First-principles data

crystal	method	remark	dissociation energy (T = 0 K) [eV]
gas-phase dissociation SnH2Ph⁺ → SnH2⁺ (as loosely held pieces) + Ph	ωB97M-V//ωB97X-D3(BJ)	not checked against measurements	3.14
gas-phase reaction Ir(O)H⁻ → IrO⁻ + H	ωB97M-V//ωB97X-D3(BJ)	not checked against measurements	3.15
gas-phase dissociation MoMe(CO)⁻ → MoMe⁻ + CO	ωB97M-V//ωB97X-D3(BJ)	not checked against measurements; a ground state's spin is unsure	1.14
gas-phase dissociation GeMe(SiH3)⁻ → GeMe + SiH3⁻	ωB97M-V//ωB97X-D3(BJ)	not checked against measurements	2.20
gas-phase dissociation Rh(PMe3)⁺ → Rh⁺ + PMe3	ωB97M-V//ωB97X-D3(BJ)	not checked against measurements; unsure, as CCSD(T) disagrees; an atom's spin-orbit lowering may be too small	3.24
gas-phase bond cleavage in NbO(NH2)3⁻ yielding Nb(NH2)3 + O⁻	ωB97M-V//ωB97X-D3(BJ)	not checked against measurements	6.47
unimolecular decomposition of the isolated MoO(NH2)2 cation to MoO(NH2) + NH2⁺	ωB97M-V//ωB97X-D3(BJ)	not checked against measurements	7.67
gas-phase dissociation AsHEt⁺ → AsEt + H⁺	ωB97M-V//ωB97X-D3(BJ)	not checked against measurements	8.50